Computed values

| formula | symmetry | system | theory | result |
|---|---|---|---|---|
| Nb2Mo4IrAl | Pm | neutral Ir-on-Nb antisite (site 1 of 2), 32-atom cell | mBEEF | mean density of states in a window of roughly ±0.4 eV centred on EF 0.875 states/eV per atom |
| BiVO₄(0 1 0) | No. 60 | 17.8 Å thick layer | rMS-RPBEl | CBM depth below vacuum 4.48 eV |